DFT results

K₄Li₃As₇Te₇O₄₂ (space group #143)
functional: a learned potential, quasi-harmonic to first order, on a structure that the potential relaxed and DFT didn't
coefficient of linear thermal expansion parallel to c at 300 K (machine learning force field): 14.7 ppm/°C

Cr₂ReO₆ (space group #136)
functional: PET-OMat, quasi-harmonic to first order, on a structure that the potential relaxed and DFT didn't
coefficient of linear thermal expansion parallel to c at 300 K (machine learning force field): 0.2 ppm/°C